Simulation summary

- SnSi2P3 (space group P1): vdW-DF3-opt1 volume 22.1 Å3/atom
- rhombohedral InGa5TlSb7 (space group R3m, #160): DFT-PBEsol volume 30.5 Å3/atom
- trigonal Hg5BeSe2Te4 (space group P3m1, #156): DFT-PBEsol volume 30.5 Å3/atom
- tetragonal Zr2CuGe (space group P4/mmm, #123), with the lattice vectors of Ti2CuGe: rSCAN calculated band-gap energy 0.00 eV